DFT results

Li2PdBr6 [P-31m]; r2SCAN+rVV10; ΔE_f: -0.95 eV per atom
scandium sesquiselenide [P-31m]; r2SCAN (remark: without LO-TO splitting); highest phonon wavenumber at q = 0 (without LO–TO splitting): 346 1/cm